DFT results

Within r2SCAN+rVV10, non-polar orthorhombic (Pbcn) HfO2 with Sc on 12.5% of the cation sites and W on 6.25% of the cation sites (stress-free, one quasi-random Hf26Sc4W2O64 cell) is found to have an effective coordination number of scandium of 5.7, a mean bond length around Sc of 2.099 Å, an effective coordination number of hafnium of 5.7, a mean bond length around Hf of 2.075 Å, an effective coordination number of tungsten of 5.3 and a mean bond length around W of 1.894 Å.